clean Ir(111), ordered monolayer of the carboxylic acid C12H22O2 (R-COOH → RCOO* + ½ H2, R = undec-10-enyl), 1-molecule cell, 3.93 molecules/nm² by r²SCAN+rVV10 on rev-vdW-DF2 geometries (remark: this kind of calculation missed its lab check; such changes were mostly too negative) => work function shift ΔΦ on coating -1.78 eV
clean Nb(110), ordered monolayer of the amine C12H27N (R-NH2 → RNH2*, R = dodecyl), 2-molecule cell, 5.21 molecules/nm² by BEEF-vdW on rev-vdW-DF2 geometries (remark: this kind of calculation missed its lab check; such changes were mostly too negative) => work function shift ΔΦ on coating -2.77 eV
clean (-111) surface of monoclinic ZrO$_2$, ordered monolayer of the thiol C11H22S (R-SH → RS* + H*, R = undec-10-enyl, H* on a surface anion), 2-molecule cell, 4.51 molecules/nm² by BEEF-vdW on rev-vdW-DF2 geometries (remark: this kind of calculation missed its lab check; such changes were mostly too negative; protons moved, so the layer isn't quite the equation's product) => work function change upon coating (vacuum level shift, no band bending) -0.29 eV
clean Rh(111), ordered monolayer of the amine C4H11N (R-NH2 → RNH2*, R = butyl), 1-molecule cell, 5.36 molecules/nm² by optB88-vdW on rev-vdW-DF2 geometries (remark: this kind of calculation missed its lab check; such changes were mostly too negative; noisy by about 0.05 eV) => work function shift ΔΦ on coating -3.35 eV
pristine RuAl(110), ordered monolayer of the phosphonic acid C8H19O3P (R-PO(OH)2 → RPO3* + H2, R = octyl), 2-molecule cell, 3.19 molecules/nm² by BEEF-vdW on rev-vdW-DF2 geometries (remark: this kind of calculation missed its lab check; r2SCAN+rVV10's magnetism here may be an artefact; such changes were mostly too negative; the molecules pull a cation off the surface, and may etch it) => work function shift ΔΦ on coating -1.10 eV
bare tetragonal SrTiO3(001), TiO2-ended, ordered monolayer of the sulfonic acid C8H18O3S (R-SO3H → RSO3* + H*, R = octyl, H* on a surface anion), 3-molecule cell, 4.95 molecules/nm² by r²SCAN+rVV10 on rev-vdW-DF2 geometries (remark: this kind of calculation missed its lab check; such changes were mostly too negative) => work function change upon coating (vacuum level shift, no band bending) -0.22 eV
clean Ni(111), ordered monolayer of the alcohol C10H5F17O (R-OH → RO* + ½ H2, R = 1H,1H,2H,2H-perfluorodecyl), 1-molecule cell, 2.4 molecules/nm² by r²SCAN+rVV10 on rev-vdW-DF2 geometries (remark: this kind of calculation missed its lab check; such changes were mostly too negative) => work function shift ΔΦ on coating -0.58 eV
clean Ag(111), ordered monolayer of the phosphonic acid C12H11O3P (R-PO(OH)2 → RPO3H* + ½ H2, R = biphenyl-4-yl), 2-molecule cell, 3.97 molecules/nm² by r²SCAN+rVV10 on rev-vdW-DF2 geometries (remark: this kind of calculation missed its lab check; such changes were mostly too negative) => work function shift ΔΦ on coating -0.62 eV
pristine NiAl(110), ordered monolayer of the phosphonic acid C11H25O3P (R-PO(OH)2 → RPO3H* + ½ H2, R = undecyl), 1-molecule cell, 4.33 molecules/nm² by optB88-vdW on rev-vdW-DF2 geometries (remark: this kind of calculation missed its lab check; such changes were mostly too negative; noisy by about 0.05 eV) => work function shift ΔΦ on coating -1.88 eV
adsorbate-free β-phase Ga$_2$O$_3$(010), ordered monolayer of the phosphonic acid C4H11O3P (R-PO(OH)2 → RPO3H* + H*, R = butyl, H* on a surface anion), 2-molecule cell, 2.91 molecules/nm² by optB88-vdW on rev-vdW-DF2 geometries (remark: this kind of calculation missed its lab check; such changes were mostly too negative; protons moved, so the layer isn't quite the equation's product; includes a rearrangement of the surface) => work function change upon coating (vacuum level shift, no band bending) -0.93 eV
pristine RuO$_2$(110), ordered monolayer of the amine C18H39N (R-NH2 → RNH2*, R = octadecyl), 1-molecule cell, 2.55 molecules/nm² by rev-vdW-DF2 (remark: this kind of calculation missed its lab check; r2SCAN+rVV10's magnetism here may be an artefact; such changes were mostly too negative; without spin, though the layer may be magnetic) => work function shift ΔΦ on coating -1.78 eV
clean Ta(110), ordered monolayer of the amine C18H39N (R-NH2 → RNH2*, R = octadecyl), 2-molecule cell, 5.21 molecules/nm² by r²SCAN+rVV10 on rev-vdW-DF2 geometries (remark: this kind of calculation missed its lab check; such changes were mostly too negative) => work function shift ΔΦ on coating -3.25 eV
clean W(110), ordered monolayer of the carboxylic acid C13H23F3O2 (R-COOH → RCOO* + ½ H2, R = 12,12,12-trifluorododecyl), 2-molecule cell, 4.04 molecules/nm² by optB88-vdW on rev-vdW-DF2 geometries (remark: this kind of calculation missed its lab check; such changes were mostly too negative; noisy by about 0.05 eV; a carboxylate has bent over, and binds through its carbon too) => work function shift ΔΦ on coating -0.44 eV
Si(111), with one OH on each top Si atom, ordered monolayer of the aminosilane C22H49NSi (O-H* + R-SiMe2(NMe2) → O-SiMe2R* + HNMe2, R = octadecyl), 2-molecule cell, 3.13 molecules/nm² by r²SCAN+rVV10 on rev-vdW-DF2 geometries (remark: this kind of calculation missed its lab check; such changes were mostly too negative) => work function change upon coating (vacuum level shift, no band bending) -0.26 eV
wurtzite ZnO, clean (10-10) surface, ordered monolayer of the carboxylic acid C12H24O3 (R-COOH → RCOO* + H*, R = 11-hydroxyundecyl, H* on a surface anion), 1-molecule cell, 2.98 molecules/nm² by BEEF-vdW on rev-vdW-DF2 geometries (remark: this kind of calculation missed its lab check; such changes were mostly too negative) => work function change upon coating (vacuum level shift, no band bending) -0.61 eV
clean Pt(111), ordered monolayer of the sulfonic acid C6H6O3S (R-SO3H → RSO3* + ½ H2, R = phenyl), 2-molecule cell, 5 molecules/nm² by BEEF-vdW on rev-vdW-DF2 geometries (remark: this kind of calculation missed its lab check; such changes were mostly too negative; includes a rearrangement of the surface) => work function shift ΔΦ on coating -2.76 eV
clean Al(111), ordered monolayer of the phosphonic acid C6H7O3P (R-PO(OH)2 → RPO3H* + ½ H2, R = phenyl), 2-molecule cell, 4.84 molecules/nm² by optB88-vdW on rev-vdW-DF2 geometries (remark: this kind of calculation missed its lab check; such changes were mostly too negative; noisy by about 0.05 eV; a thicker slab binds a little more weakly) => work function shift ΔΦ on coating -1.95 eV
adsorbate-free rutile-type GeO$_2$(110), ordered monolayer of the sulfonic acid C10H5F17O3S (R-SO3H → RSO3* + H*, R = 1H,1H,2H,2H-perfluorodecyl, H* on a surface anion), 2-molecule cell, 3.74 molecules/nm² by r²SCAN+rVV10 on rev-vdW-DF2 geometries (remark: this kind of calculation missed its lab check; sensitive to the slab's thickness; such changes were mostly too negative) => work function change upon coating (vacuum level shift, no band bending) -0.20 eV